r2SCAN on r2SCAN+rVV10 geometries run on bare Al(111) slab, C atom (in C2H5; bonded to 2 H and C, and to Al of the surface) of reacted GaEt3 (split into C4H10Ga (on Al) and C2H5 (on Al)), coverage 0.91 per nm² (remark: other products may be lower) finished: Bader effective charge of carbon in the ground state = -0.62 e, Bader charge of C with the core hole (hole charge included) = -1.31 e, increase in the adsorbate's Bader electron population with the core hole (an overestimate of the charge transfer) = 0.50
harmonic transition-state theory on r2SCAN+rVV10//rev-vdW-DF2 run on reaction Sc(N(CH3)2)3* → Sc(N(CH3)2)2* + N(CH3)2* on Al/Sc-terminated Al3Sc(111) precovered with 6.9 CH3 per nm², 2.03 nm² cell (remark: the same calculation in rev-vdW-DF2 missed its lab check on clean surfaces' barriers; getting through the layer probably has a higher barrier; may be too fast, as any rise to the separated fragments isn't counted) finished: 200 °C forward rate constant, log10(k/s⁻¹) = 2.8, 300 °C forward rate constant, log10(k/s⁻¹) = 4.1, 400 °C forward rate constant, log10(k/s⁻¹) = 5.0, log₁₀ of the reaction probability per gas-surface collision at 300 °C, without blocking by the layer = -2.7
RPBE//rev-vdW-DF2 run on surface reaction H₂O* + I* ⟶ HI* + OH* on the Pt(111) slab (remark: probably too high; no saddle, and the path may rise further; the top lies below the separated reactants or products) finished: maximum energy along the proposed reaction path, relative to the separately adsorbed reactants = 2.05 eV
r²SCAN run on GaN (gallium(III) nitride), cadmium-magnesium pair (Cd(Ga)–Mg(Ga)), net spin 1 μB at charge -1 and 0 μB at charge -2 (remark: the pair isn't bound at some charges; such energies were too low in their lab check) finished: Eem for electron capture at q = -1 (vertical, if radiative) = 1.25 eV, vertical defect-to-conduction-band transition energy, initial charge -2 = 1.87 eV, vertical emission energy for radiative hole capture at charge state -2 = 0.49 eV, vertical photoionization energy for hole emission from charge state -1 = 1.11 eV
PBE0-D3(BJ)//ωB97X-D3(BJ) run on gaseous Mn(CF3)(CO)4, name: tetracarbonyl(trifluoromethyl)manganese (remark: not checked against measurements) finished: first vertical ionization energy = 8.96 eV, vertical EA = 1.77 eV, adiabatic electron affinity = 2.63 eV, VDE (anion) = 3.11 eV
LC-ωPBE-D3(BJ)/SMD//B3LYP-D4 run on breaking of the Ge-Si bond in a cluster model of SiGe, Ge(SiH₃)(OH)F-SiH₃, on reaction with HF₂⁻ in the aqueous phase, 3 further explicit waters, etchant at 1 mol/L, associative path (remark: this method missed its lab check; the change with temperature is unreliable; ωB97M-V's barriers for Ge and SiGe are far above those from measured etch rates) finished: log10 of the Eyring rate constant per bond (s⁻¹) at 80 °C and 1 M etchant = -11.9
LAK with a full core hole on r2SCAN geometries run on amorphous indium zinc oxide with an atomic In:Zn ratio of 5:1, O atom (of a hydroxyl; neighbours In at 2.23 Å (which has 5 O), In at 2.23 Å (5 O), In at 2.27 Å (6 O); H at 0.988 Å; 0.99 Å from the defect) at interstitial H (charge +1; as a hydroxyl; nearest metals In at 2.6 Å, In at 2.8 Å, In at 2.9 Å, In at 2.9 Å and In at 3.1 Å), 1 eV broadening, energy scale calibrated to ZnO's measured peak (remark: not checked against measurements; a learned potential made the glass) finished: absolute height of the 1st of 3 peaks in the oxygen K-edge absorption spectrum = 0.95 Mb, O K-edge XANES peak height (absolute cross section, 2nd of 3 peaks) = 1.25 Mb, maximum cross-section of the 3rd of 3 peaks in the O K-edge absorption spectrum = 0.43 Mb
PBE0-D3(BJ)/SMD//B3LYP-D4 run on wet-etch step in which HF in water breaks the Si-Ge bond of the SiGe cluster model Si(GeH₃)(SiH₃)(OH)-GeH₃, 3 further explicit waters, etchant at 1 mol/L, associative path (remark: this method missed its lab check; ωB97M-V's barriers for Ge and SiGe are far above those from measured etch rates) finished: effective activation Gibbs energy at 25 °C (maximum rise above the lowest preceding minimum, reactants included) = 77.7 kJ mol⁻¹, log10 of the Eyring rate constant per bond (s⁻¹) at 25 °C and 1 M etchant = -0.8